DFT results

Formula, Symmetry, System, Functional, Remark, Result
AgCuHgGeSe4, I-4, "neutral Cu vacancy, 32-atom cell, from the pure elements", SG4, doubtful: it includes the strain energy of another functional's geometry, E_f 0.56 eV
CoPt2, Cmcm, "(001) surface, 9.5 Å film", SevenNet-l3i5 (machine-learned potential), -, γ_surf 2.09 J/m^2
LaAu, Pnma, "(001) surface, 5.9 Å film", r2SCAN, -, γ_surf 1.02 J/m^2
Pt3Au, P4/mmm, "(110) surface, 5.9 Å film", PET-OMat-S (machine-learned potential), -, γ_surf 1.61 J/m^2